{"formula": "Be2ZnTe3", "sg": "Cc", "case": "(010) surface, film thickness 18.3 Å", "xc": "r2SCAN+rVV10", "calculated band gap Eg [eV]": 2.11}
{"formula": "Ta3C2", "sg": "R-3m", "case": "(11-20) surface, film thickness 7.8 Å", "xc": "PET-OMat-S (machine-learned potential)", "E_surf [J m-2]": 3.20}
{"formula": "NbPtSi", "sg": "Pnma", "xc": "WC", "DOS within ~0.4 eV of EF [states/eV per atom]": 0.576}
{"formula": "Ti4Fe", "sg": "I4/m", "case": "(100) surface, 14.1 Å film", "xc": "MS-PBEl", "electron work function [eV]": 3.63}